First-principles data

We ran hybrid DFT (HSE06) on TlSnSbBr6 in P312 (on the lattice of TlGeSbBr6) and found that its calculated band-gap energy is 2.47 eV.
We ran hybrid DFT (HSE06) on Ir5Ta4P5 in I-4, #82 (at a pressure of 4 GPa) and found that its calculated band-gap energy is 1.66 eV.
When GaAlPd5Ca in Cmcm, #63 is calculated with DFT (r2SCAN), the near-Fermi-level density of states (DOS, window half-width ≈ 0.4 eV) is 0.322 states/eV per atom.
When GaFeMo in Imm2, #44 (parallel (FM) spin order) is calculated with WC, the total magnetic moment per atom is 0.00 Bohr magnetons per atom.
We ran DFT (PBEsol) on wurtzite indium monoantimonide and found that its wavenumber of the lowest-lying optical phonon at the Brillouin zone centre (negative if imaginary) is 26.65 1/cm.
We ran PET-OMat-S (machine-learned potential) on SrNiPdSi in R3m and found that its ΔHf is -0.57 eV atom⁻¹.
We ran rVV10 on C12H8AgN5O3 in C2, #5 and found that its average electron effective mass is 2.65 mₑ.
We ran DFT (r2SCAN) on InNi2La in R-3m, #166 and found that its near-Fermi-level density of states (DOS, window half-width ≈ 0.2 eV) is 0.710 states/eV per atom, its mean Fermi speed is 4.140 10⁵ m/s and its relative energy E_rel (reference: Pmma structure) is 52.56 meV per atom.
We ran SCAN on Al4CuZnO8 in F-43m, #216 (at a pressure of 8 GPa) and found that its near-Fermi-level density of states (DOS, window half-width ≈ 0.4 eV) is 0.220 states/eV per atom, its spin polarization near EF is -98.42 % and its maximum atom-resolved spin moment is 0.655 μB.
We ran DFT (r2SCAN) on Fe2Y3B2N3 in I4/mmm, #139 (collinear AFM, moments changing sign from one (101) plane to the next) and found that its total magnetic moment per atom is 0.00 Bohr magnetons per atom.
When Pd3CoGe2 in P3m1, #156 is calculated with DFT (PBEsol), the average volume per atom is 14.0 A^3/atom.
We ran DFT (r2SCAN) on YbLaH2O4 in Pm, #6 and found that its E_onset (α = 10 μm⁻¹) is 5.425 eV, its 589 nm reflectivity is 10.19 %, its n at 589 nm is 1.938, its imaginary part of the refractive index at 589 nm is 0.000, its n at 193 nm is 2.446 and its imaginary part of the refractive index at 193 nm is 0.619.